First-principles data

r2SCAN run on TiVO3 in R3c (remark: not the ground state) finished: net moment = 0.59 μB/atom
LDA run on PbBrI in P3m1, +1.6% biaxial strain in (0001), no Poisson relaxation finished: energy relative to the unstrained cell = 3.090 meV/atom, mean in-plane stress, positive in tension = 0.848 GPa
LDA run on 2H-GaP, +2% biaxial strain in (10-10), no Poisson relaxation finished: lowest optical phonon at the zone centre (negative if imaginary) = 77.86 cm⁻¹
PBEsol run on ordered Sn1.5Si1.5N4 in Pm, biaxial ε_∥ = +1.2%, (010) plane finished: volume = 13.5 Å³/atom